Calculated properties

| Crystal | Symmetry | System | Functional | Remark | Result |
|---|---|---|---|---|---|
| Pd3CuGa2 | P4/mmm | (110) surface, 6.6 Å film | TM | doubtful: it includes the strain energy of another functional's geometry | surface energy γ 1.37 J/m² |
| ZrSnBr₆ | #148 | (11-20) facet, 13.6 Å film | HISS | doubtful: it includes the strain energy of another functional's geometry | surface energy γ 0.06 J/m² |
| Zr2FeAl3 | R-3m | neutral Zr-on-Fe antisite, 24-atom cell, from the pure elements | DFT (PBEsol) | - | E_f 0.88 eV |
| CeTeCl | P4/nmm | (001) surface, 8.1 Å film | DFT (PBEsol) | - | vacuum work function 4.75 eV |
| In₂AuBaGe | #107 | neutral In-site vacancy (V_{In}), 25-atom cell, from the pure elements | HSE06 hybrid DFT | doubtful: it includes the strain energy of another functional's geometry | E_f 0.90 eV |
| ZnRuZr₂ | #123 | substitutional Ir on the Ru site (Ir_{Ru}), 1 in 8 | HSE06 hybrid DFT | - | energy of substitution -0.21 eV |
| Al₂ZnSiN₄ | #121 | - | SG4 | - | volume per atom 10.3 Å3/atom |
| Mo₆SrSe₈ | #148 | substitutional Ti on the Mo site (Ti_{Mo}), 1 in 12 | DFT (PBEsol) | doubtful: the average over energy may be far from the value at the Fermi level itself, and can even change the other way | electronic density of states near the Fermi level (within about 0.4 eV) 0.425 states/eV per atom |